Simulation summary

Crystal & System & Theory & Remark & Si-O separation at the saddle point (bond formed in the reaction) [Å] & O-H distance at the transition state (a bond that the reaction forms, shorter of two) [Å] & O-H distance at the transition state (a bond that the reaction forms, longer of two) [Å] & O-H distance at the transition state, a bond that the reaction breaks, shorter of two [Å] & O-H interatomic distance at the saddle point, longer of two bonds the reaction breaks [Å] & Interatomic Si-O distance in the activated complex (bond cleaved by the reaction) [Å] \\
\hline
amorphous SiO$_2$ surface with 4.1 OH nm⁻² & etch step (*O)3Si(OH) + H2O(g) + H2O(g) → (*O)2Si(OH)2 + *OH + H2O(g) (H2O breaking the Si-O back bond, with a second H2O as the proton's relay), Si site with initial Si–O bond lengths of 1.59, 1.61, 1.64 and 1.65 Å, cell area 1.45 nm² & r²SCAN+rVV10 & one patch of a glass that a learned potential made; one site of one small amorphous model; the surface is metastable, as it has a lower form & 1.78 & 1.01 & 1.22 & 1.20 & 1.60 & 1.83 \\